First-principles data

| Formula | Symmetry | System | Functional | Smallest-magnitude principal value of the ¹⁷O hyperfine tensor [MHz] | ¹⁷O principal hyperfine coupling constant (middle by magnitude) [MHz] | ¹⁷O principal hyperfine coupling constant (largest in magnitude) [MHz] | Core spin-polarisation contribution to A<sub>iso</sub>(¹⁷O) [MHz] |
|---|---|---|---|---|---|---|---|
| α-quartz GeO2 | P3121 | Al on Ge's site next to Si on Ge's site, charge +1, spin 1, about C1 symmetry, nucleus: O with 1 Si at 1.60 Å and 1 Ge at 1.76 Å, 5.33 Å from the atom with the most spin | HSE06 | 5.11 | 5.17 | -14.7 | 5.51 |
| corundum (Al<sub>2</sub>O<sub>3</sub>) | - | F<sub>O</sub>–Ca<sub>Al</sub> center, charge +2, spin 1, about C1 symmetry, nucleus: O with 4 Al at 1.88 to 2.15 Å and 1 O at 2.13 Å, with the most spin | HSE06 | 10.6 | 10.7 | -109 | 33.5 |